r2SCAN predicts that an In atom (bonded to 5 O; 3.44 Å from the defect) at interstitial H (charge +1; as a hydroxyl; nearest metals Zn at 2.5 Å, In at 2.7 Å, Ga at 2.8 Å, Ga at 3.0 Å and In at 3.1 Å) in a-InGaZnO (In:Ga:Zn = 3:1:2) (remark: such values missed their lab check, which had only other elements; a learned potential made the glass; the structure isn't a minimum in HSE06; the sign means little, as η is near 1) has a ¹¹⁵In nuclear quadrupole coupling constant (C_Q) of -308 MHz and a η (EFG) of 0.92.

r2SCAN gives an In atom (bonded to 5 O; 3.04 Å from the defect) at an O vacancy holding one H (charge +1; as H on metal; the missing O was bonded to 1 In, 1 Ga and 2 Zn; nearest metals Ga at 2.0 Å, Zn at 2.2 Å, Zn at 2.4 Å, In at 3.0 Å and Ga at 3.1 Å) in non-crystalline InGaZnO4 (remark: such values missed their lab check, which had only other elements; a learned potential made the glass) a ¹¹⁵In nuclear quadrupole coupling constant (C_Q) of -182 MHz and a η (EFG) of 0.47.